Simulation summary

1. tetragonal Rb₅CoTeO₂ [P4/mmm], substitutional Ca impurity at the Rb site (10-fold site), sublattice concentration 1/20: DFT (r2SCAN) (remark: doubtful: the moment doesn't fit the electron count, so bands are partly filled on this k-mesh) total spin moment ms of the cell 8.5 μB, largest on-site spin moment 1.779 μB
2. MoTe2, Al substituting for Mo in a sheet, 11.1% Al: DFT (r2SCAN) (remark: doubtful: the moment doesn't fit the electron count, so bands are partly filled on this k-mesh) total spin moment ms of the cell 2.054 μB, largest on-site spin moment 0.286 μB